Crystal & Space group & System & Functional & Computed Eg (direct) [eV] \\
\hline
C26H8Br2F14N2O4 & P-1 & under 0.5 GPa pressure & PBE0 & 3.246 \\
Ge3SeTe2 & P-3m1 & - & evGW0@PBEsol & 0.298 \\